DFT results

Ba7Cl2F12 (P-6) | hybrid DFT (HSE06) | theoretical bandgap: 7.60 eV
LiNiSi4O10 (P2/c) | r²SCAN+U | mean atoms-in-molecules (AIM) basin volume for Li: 3.0 Å3 | mean atoms-in-molecules (AIM) basin volume for Ni: 9.6 Å3 | mean atoms-in-molecules (AIM) basin volume for Si: 2.7 Å3 | mean atoms-in-molecules (AIM) basin volume for O: 18.8 Å3
ScIrAu2 (P4/mmm) | DFT (r2SCAN) | average interband contribution to Im(ε) in the 800–2500 nm range: 19
Pd2IrSe2 (Ibam) | DFT (r2SCAN) | D(E_F) with spin-orbit interaction: 0.38 per eV per atom
TiCu3Zn4 (P4/mmm) | DFT (r2SCAN) | logarithmic derivative of the magnetic moment with respect to volume: 1.94 | bulk modulus B: 123 GPa
Hf2RhAu (C2/m) | DFT (r2SCAN) | number of 5d electrons per hafnium atom in filled states: 3.0 | centroid of the occupied Hf 5d PDOS (E_F = 0): -2.63 eV | number of 4d electrons per rhodium atom in filled states: 8.3 | centroid of the occupied Rh 4d PDOS (E_F = 0): -3.28 eV | number of 5d electrons per gold atom in filled states: 9.5 | centroid of the occupied Au 5d PDOS (E_F = 0): -5.62 eV
BiCuF6 (R-3) | r²SCAN shifted to the HSE06 gap | refractive index extrapolated to infinite wavelength: 2.01 | ε_inf: 4.05 | n(589 nm): 2.52 | long-wavelength refractive-index anisotropy: 0.098 | optical anisotropy Δn (589 nm): 0.262 | lowest photon energy with direct absorption coefficient α_dir ≥ 1 μm⁻¹: 2.21 eV
LaMgCuAg (F-43m) | DFT (r2SCAN) | plasma frequency ω_p: 4.89 eV | v_F,rms: 4.07 ×10⁵ m/s | electrical resistivity times electron MFP: 9.68 ×10⁻¹⁶ Ω m²